Simulation summary

Calculations on In2Ni8P (#123) with r²SCAN yield a real permittivity ε′ at 633 nm of -9.3 and a dielectric loss factor ε″ at 633 nm wavelength of 18.